Task: estimate the HSE06 result for C on O's site next to interstitial H in HfO2 (Pca21) (charge 0, spin 1/2, on the O site with 3 Hf at a mean 2.10 Å, about C1 symmetry, nucleus: O with 3 Hf at 2.04 to 2.19 Å, 2.62 Å from the atom with the most spin) (remark: this charge is never the stable one; the electron may be partly the host's own).
Answer: ¹⁷O isotropic hyperfine coupling constant -21.4 MHz, electron–nuclear dipolar coupling constant T for ¹⁷O (A∥ = A_iso + 2T) -9.02 MHz, electric quadrupole interaction constant eQV_zz/h of O-17 1.52 MHz, asymmetry of the EFG tensor 0.51, spin-up minus spin-down electron count in the atom's Voronoi cell 0.054 electrons and s contribution to the site's PAW-sphere spin magnetisation 0.003 electrons

Task: estimate the r2SCAN on HSE06 geometries result for La on Zr's site next to Sr on Hf's site in HfZrO4 (Pc) (polar orthorhombic phase, Hf and Zr in alternate (001) planes, charge 0, spin 1/2, about C1 symmetry, nucleus: O with 1 Zr at 2.03 Å, 1 Hf at 2.07 Å, 1 O at 2.26 Å and 1 La at 2.59 Å, 2.26 Å from the atom with the most spin) (remark: the defect's images may have set the spin's place; in a test radical the isotropic part was over 25% off the all-electron value).
Answer: ¹⁷O isotropic hyperfine coupling constant -66.6 MHz and electron–nuclear dipolar coupling constant T for ¹⁷O (A∥ = A_iso + 2T) -66.4 MHz